First-principles data

At the NEVPT2 level, orthorhombic CuHgPS4 (space group Pna21, #33) shows an energy of Co²⁺'s ⁴T1(F) band of 0.81 eV and an energy of Co²⁺'s ⁴T1(P) band of 2.38 eV.